Compound	Symmetry	Case	Functional	Mean nearest-neighbour distance [Å]	Geometric slab thickness excluding atomic radii [Å]	Minimum atomic pair distance r_min [Å]
RhCoAl2	P4/mmm	(110) slab, 4.2 Å thick film	GGA-PBE	2.474	2.241	2.451